{"compound": "Ti3Mo2Pt", "space_group": "Cmmm", "method": "r²SCAN+SOC", "remark": "doubtful: it includes the strain energy of another functional's geometry", "E_f [eV/atom]": -0.48}
{"compound": "ilmenite NiTiO3", "space_group": "R-3", "system": "V substituting for Ti, 1 in 8", "method": "mBEEF", "remark": "not the ground state", "largest on-site spin moment [μB]": 1.653}